- CaMnO₂ (space group Pmmn, orthorhombic), T = 300 K: r2SCAN+U frequency below which heat is carried (50%) 69 cm-1, frequency below which heat is carried (90%) 292 cm-1
- AgCuSb2Se4 (space group C2), at 300 K: r2SCAN+rVV10 frequency below which heat is carried (50%) 24 cm-1, frequency below which heat is carried (90%) 83 cm-1
- NdY₃S₆ (space group P2₁/m, monoclinic), T = 600 K: DFT-r2SCAN frequency below which heat is carried (50%) 49 cm-1, frequency below which heat is carried (90%) 125 cm-1
- cubic Ca₂Si, T = 600 K: DFT-r2SCAN frequency below which heat is carried (50%) 89 cm-1, frequency below which heat is carried (90%) 170 cm-1
- MoSiP3O11 (space group R-3c), at 600 K: r2SCAN+U frequency below which heat is carried (50%) 48 cm-1, frequency below which heat is carried (90%) 197 cm-1
- Ba₃MgRu₂O₉ (space group P3̄m1, trigonal), T = 300 K: DFT-r2SCAN frequency below which heat is carried (50%) 62 cm-1, frequency below which heat is carried (90%) 185 cm-1
- CuSbS₃ (space group R3̄, rhombohedral), T = 600 K: r2SCAN+rVV10 frequency below which heat is carried (50%) 42 cm-1, frequency below which heat is carried (90%) 105 cm-1
- orthorhombic HoCrO₃, T = 300 K: r2SCAN+U frequency below which heat is carried (50%) 65 cm-1, frequency below which heat is carried (90%) 245 cm-1
- In₃AsSe₃ (space group Pmn2₁, orthorhombic), T = 600 K: r2SCAN+rVV10 frequency below which heat is carried (50%) 37 cm-1, frequency below which heat is carried (90%) 85 cm-1
- ZnNiScO₄ (space group C2/c, monoclinic), T = 300 K: r2SCAN+U frequency below which heat is carried (50%) 66 cm-1, frequency below which heat is carried (90%) 188 cm-1
- MgAgAs-type ErPtSb, T = 600 K: DFT-r2SCAN frequency below which heat is carried (50%) 54 cm-1, frequency below which heat is carried (90%) 128 cm-1
- MgGaVO₄ (space group P4₁22, tetragonal), T = 600 K: r2SCAN+U frequency below which heat is carried (50%) 86 cm-1, frequency below which heat is carried (90%) 174 cm-1